Cu2ZnO4 in I41/a, -1.2% biaxial strain in the (001) plane
functional: PET-MAD-S 1.6 (machine-learned potential)
strain energy per atom: 2.649 meV atom⁻¹
average in-plane stress (σxx + σyy)/2 (tensile > 0): -3.714 GPa

Sn3TiS4Te4 in C2, +1.5% biaxial strain in the (100) plane
functional: PET-MAD-S 1.6 (machine-learned potential)
strain energy per atom: 1.737 meV atom⁻¹
average in-plane stress (σxx + σyy)/2 (tensile > 0): 0.662 GPa

stannite CdCu2SiTe4 in I-42m, -1.5% biaxial strain in the (100) plane
functional: DFT-LDA
strain energy per atom: 2.509 meV atom⁻¹
average in-plane stress (σxx + σyy)/2 (tensile > 0): -1.031 GPa

Be2Zn3S5 in R3m, +2.4% uniaxial strain along [0001], other dimensions held
functional: GGA-PBEsol
strain energy per atom: 4.887 meV atom⁻¹
uniaxial tensile stress (negative in compression): 3.950 GPa

PbZrO3 in Pbam, +1% biaxial strain in the (001) plane
functional: GGA-PBEsol
strain energy per atom: 2.059 meV atom⁻¹
average in-plane stress (σxx + σyy)/2 (tensile > 0): 2.330 GPa

Cr3Si (trichromium silicide) in Pm-3n, +2% biaxial strain in the (001) plane
functional: MACE-MPA-0 (machine-learned potential)
strain energy per atom: 13.42 meV atom⁻¹
average in-plane stress (σxx + σyy)/2 (tensile > 0): 9.125 GPa

ordered GeSe0.25Te0.75 in Cm, -3.6% biaxial strain in the (001) plane, other dimensions held
functional: PET-OMAD-S (machine-learned potential)
strain energy per atom: 19.69 meV atom⁻¹
average in-plane stress (σxx + σyy)/2 (tensile > 0): -3.735 GPa

ZrBi2SnO6 in R3, +4.5% shear strain between [0001] and [1-100]
functional: r²SCAN
strain energy per atom: 1.034 meV atom⁻¹
shear stress: 0.570 GPa

orthorhombic perovskite strontium molybdenum trioxide in Imma, +4.5% shear strain between [100] and [001]
functional: GGA-PBEsol
strain energy per atom: 8.735 meV atom⁻¹
shear stress: 4.964 GPa

27H-SiC in P3m1, +0.5% biaxial strain in the (0001) plane
functional: r2SCAN+D3(BJ)-ATM
strain energy per atom: 1.002 meV atom⁻¹
average in-plane stress (σxx + σyy)/2 (tensile > 0): 3.102 GPa

LaFe4Al8 in I4/mmm, -1.5% biaxial strain in the (001) plane
functional: GGA-PBEsol
strain energy per atom: 6.644 meV atom⁻¹
average in-plane stress (σxx + σyy)/2 (tensile > 0): -4.750 GPa

Sc2GaN3 in Cmcm, +1.5% biaxial strain in the (100) plane
functional: GGA-PBEsol
strain energy per atom: 4.324 meV atom⁻¹
average in-plane stress (σxx + σyy)/2 (tensile > 0): 3.840 GPa

CoCr3 in Pm-3n, -0.8% uniaxial strain along [001]
functional: PET-OMat-S (machine-learned potential)
strain energy per atom: 0.824 meV atom⁻¹
uniaxial tensile stress (negative in compression): -2.935 GPa

ZnMnLa2As2S2 in P-4m2, +1% biaxial strain in the (100) plane
functional: MACE-MPA-0 (machine-learned potential)
strain energy per atom: 1.093 meV atom⁻¹
average in-plane stress (σxx + σyy)/2 (tensile > 0): 0.761 GPa

CoTa2 in I4/mcm, +2% biaxial strain in the (110) plane, other dimensions held
functional: EAM (force field)
strain energy per atom: 13.53 meV atom⁻¹
average in-plane stress (σxx + σyy)/2 (tensile > 0): 6.723 GPa

2H-CuScO2, +1.5% shear strain between [11-20] and [1-100]
functional: rigid-ion Morse (force field)
strain energy per atom: 0.699 meV atom⁻¹
shear stress: 1.175 GPa

Ni6SiGe in R-3m, +0.5% uniaxial strain along [0001]
functional: MACE-MPA-0 (machine-learned potential)
strain energy per atom: 0.246 meV atom⁻¹
uniaxial tensile stress (negative in compression): 1.419 GPa

SrNiRuGe2 in I-4m2, +0.8% biaxial strain in the (100) plane
functional: PET-OMat-S (machine-learned potential)
strain energy per atom: 0.985 meV atom⁻¹
average in-plane stress (σxx + σyy)/2 (tensile > 0): 1.017 GPa

ordered SnS0.25Se0.75 in C2/m, -1.6% uniaxial strain along [001]
functional: DFT-LDA
strain energy per atom: 1.257 meV atom⁻¹
uniaxial tensile stress (negative in compression): -0.980 GPa

Ga2Co2Yb in I4/mmm, -1% biaxial strain in the (001) plane
functional: r²SCAN
strain energy per atom: 1.181 meV atom⁻¹
average in-plane stress (σxx + σyy)/2 (tensile > 0): -1.127 GPa

C14H4S12 in P-1, +3% uniaxial strain along [010]
functional: rVV10
strain energy per atom: 0.932 meV atom⁻¹
uniaxial tensile stress (negative in compression): 0.577 GPa

Co8Fe in I4/mmm, +1% uniaxial strain along [110]
functional: EAM (force field)
strain energy per atom: 0.129 meV atom⁻¹
uniaxial tensile stress (negative in compression): 0.728 GPa

MgC2 in P42/mnm, -0.8% biaxial strain in the (001) plane
functional: PET-OMAD-S (machine-learned potential)
strain energy per atom: 1.253 meV atom⁻¹
average in-plane stress (σxx + σyy)/2 (tensile > 0): -2.028 GPa

ordered Cs0.5Na0.5BiTi2O6 in Amm2, -1.5% biaxial strain in the (001) plane
functional: MACE-MPA-0 (machine-learned potential)
strain energy per atom: 3.758 meV atom⁻¹
average in-plane stress (σxx + σyy)/2 (tensile > 0): -2.769 GPa

delafossite AgAlO2 in R-3m, -0.75% uniaxial strain along [11-20]
functional: SevenNet-l3i5 (machine-learned potential)
strain energy per atom: 0.494 meV atom⁻¹
uniaxial tensile stress (negative in compression): -1.865 GPa

Pd8Sn2Bi in C2/m, -0.8% uniaxial strain along [100]
functional: PET-OMAD-S (machine-learned potential)
strain energy per atom: 0.276 meV atom⁻¹
uniaxial tensile stress (negative in compression): -0.665 GPa

Ti2Sn in P63/mmc, -3% uniaxial strain along [11-20]
functional: HISS
strain energy per atom: 10.25 meV atom⁻¹
uniaxial tensile stress (negative in compression): -5.801 GPa

Zn3STe2 in P3m1, -0.5% uniaxial strain along [1-100]
functional: SevenNet-0+D3(BJ) (machine-learned potential)
strain energy per atom: 0.071 meV atom⁻¹
uniaxial tensile stress (negative in compression): -0.183 GPa

hexagonal molybdenum(IV) telluride, +4.5% shear strain between [11-20] and [0001]
functional: rVV10
strain energy per atom: 2.597 meV atom⁻¹
shear stress: 0.657 GPa

ordered InGaSn0.5Ge0.5Se3 in Amm2, +2.25% biaxial strain in the (001) plane, other dimensions held
functional: GGA-PBEsol
remark: doubtful
strain energy per atom: 9.932 meV atom⁻¹

GaZn2Rh in P2_1/m, -0.5% biaxial strain in the (001) plane
functional: PET-MAD-S 1.6 (machine-learned potential)
strain energy per atom: 0.492 meV atom⁻¹
average in-plane stress (σxx + σyy)/2 (tensile > 0): -1.134 GPa

MoTa7 in P4/mmm, -1% biaxial strain in the (001) plane
functional: GGA-PBEsol
remark: doubtful
strain energy per atom: 3.294 meV atom⁻¹